diffusion of the Al vacancy along the Σ5 (210)[001] symmetric tilt grain boundary in CsCl-type RuAl / RPBE (remark: not checked against measurements; not relaxed in its magnetic state) / lowest-direction migration energy relative to bulk: -1.13 eV / migration barrier in the easiest direction minus the bulk's, plus the segregation energy: -2.16 eV